Computed values

At the PBEsol at r²SCAN's lattice level, a nearest-neighbor Hᵢ–Ti_Hf pair in orthorhombic HfO₂ (Pca2₁, no. 29) (charge -2, C1 symmetry, local vibrational mode: the 2nd highest of 3) shows a vibrational frequency in the harmonic approximation of 1349 1/cm.
According to r²SCAN+rVV10, the band of the bend of OH bonded to Si (mixed with the motion of the slab's own bonds; the 3rd highest in wavenumber of 3 such; one mode per cell) at the reacting site before the step O-H* + SiMe3(NEt2) → O-SiMe2(NEt2)* + CH4 on a-SiO₂ with 4.1 surface OH sites per nm² (cell area 1.5 nm²) (remark: such values missed their lab check in r2SCAN+rVV10; one small patch, and a learned potential made the glass; less sure, as it couples to atoms that were held) has a vibrational frequency in the harmonic approximation of 832 1/cm.
According to DFT-r2SCAN, a nearest-neighbor Fᵢ–Be_Ga pair in α-GaN (charge 0, C1 symmetry, local vibrational mode: the 2nd highest of 5) (remark: may lie within the host's longitudinal optical band) has a vibrational frequency in the harmonic approximation of 763 1/cm.
At the RPBE at r²SCAN's lattice level, a nearest-neighbor Cᵢ–B_C pair in cubic diamond (C) (charge 0, C1 but nearly Cs symmetry, local vibrational mode: the 2nd highest of 2, mainly a stretch of C-C) shows a vibrational frequency in the harmonic approximation of 1512 1/cm.
According to r²SCAN+rVV10, the band of the skeletal bend at Mo bonded to Cl, N and two O (one mode per cell) at the reacting site after the step N-H* + MoO2Cl2 → N-MoO2Cl* + HCl on (111) surface of TiN with every site of the next N layer taken by NH (cell area 0.9 nm²) (remark: such values missed their lab check in r2SCAN+rVV10; an idealized termination; the product may have lower forms) has a vibrational frequency in the harmonic approximation of 317 1/cm and a harmonic wavenumber with deuterium substituted for hydrogen of 316 1/cm.
According to r²SCAN+rVV10, a loss peak (mostly the Si-H stretch of SiH bonded to three Si) in the infrared difference spectrum (after less before, reacting groups only, field normal to the surface, 20 cm-1 line width) of the step Si-H* + Hf(MeCp)2Me(OMe) → Si-Hf(MeCp)2(OMe)* + CH4 on Si(100)-(2×1), with one H on each dimer atom (1.2 nm² cell) (remark: the product may have lower forms) has a vibrational frequency in the harmonic approximation of 2161 1/cm.
According to DFT-PBEsol, the band of the P-P stretch of PH2 bonded to P (one mode per cell) at the reacting site after the step PH3(g) + H* → PH2* + H2(g) (at a surface P atom; with one H on each dimer) on H-covered In0.5Ga0.5P(001)-2×2 (1.3 nm² cell) (remark: the product may have lower forms) has a vibrational frequency in the harmonic approximation of 459 1/cm.
At the DFT-PBEsol level, the band of the symmetric C-H stretch of CH3 bonded to Si (3 modes per cell) at the reacting site after the step SiMe3(NMe2) → SiMe3* + NMe2* on bare InAs(110) (1.6 nm² cell) (remark: the product may have lower forms) shows an intensity-weighted centroid of the harmonic frequencies of 2914 1/cm.